Simulation summary

At the PBEsol level, MgZn₂S₃ (I4̄m2, #119) shows a static permittivity of 8.2.

According to PBEsol, sodium hexafluorotantalate (P4₂/mcm, #132) has a static permittivity of 15.0.

At the PBEsol level, K₂SrCdSb₂ (P4̄m2, #115) (remark: doubtful) shows a static permittivity of 16.1.

According to PBEsol, calcium silicon nitride (P4/nmm, #129) (remark: doubtful) has a static permittivity of 21.7.

At the PBEsol level, Cs3Cl2Br (P-6m2) (+1.6% uniaxial strain along [0001]) shows a static permittivity of 6.0.

According to PBEsol, Be₂Zn₂STe₃ (R3m, #160) (remark: doubtful) has a static permittivity of 10.0.

At the PBEsol level, CaBi₂HfO₆ (R3, #146) shows a static permittivity of 36.3.

According to r2SCAN, aluminum phosphide (F4̄3m, #216) (in the AlAs lattice) has a static permittivity of 10.2. Experiment gives unstrained AlP (zincblende, F-43m) a static permittivity of 9.8 (298 K).

According to PBEsol, Cs2CuAuI6 (I4/mmm) (remark: doubtful) has a static permittivity of 16.3.

According to PBEsol, Al₅As₄Sb (I4̄, #82) has a static permittivity of 12.1.

At the PBEsol level, LiAcFeH₆ (P3m1, #156) (remark: doubtful) shows a static permittivity of 20.7.

At the PBEsol level, 3C-SiC (F-43m) (+2% biaxial strain in the (111) plane, other dimensions held) shows a static permittivity of 10.6. Experimentally, unstrained SiC (3C, F-43m) has a static permittivity of 9.7 (300 K).

According to PBEsol, BaSiCl6 (Fm-3m) has a static permittivity of 7.7.

According to AM05+U, LiCaBN2 (I-4m2) has a static permittivity of 11.2.

According to PBEsol, Na₂GaBO₄ (I4̄, #82) has a static permittivity of 9.1.

According to PBEsol, K2BaTa2O7 (I4/mmm) has a static permittivity of 40.1.